V₂S₅ (Pmmn), at a pressure of 1.5 GPa by DFT (PBE) -> density ρ 2.541 g cm⁻³, average nearest-neighbor distance ⟨d_NN⟩ 2.134 Å, minimum nearest-neighbour distance for V 2.010 Å; vs experimental value: V2S5 (phase not stated) at ambient pressure: density = 3 g/cm³ (288 to 298 K)
MoIrCoNi (Pmmm) by DFT (PBEsol) -> density ρ 13.61 g cm⁻³, average nearest-neighbor distance ⟨d_NN⟩ 2.569 Å, lattice constant a 3.632 Å, cell parameter along the b axis 3.634 Å, cell parameter along the c axis 3.752 Å, mean distance d_avg of the 12 nearest atoms from the Mo site 2.597 Å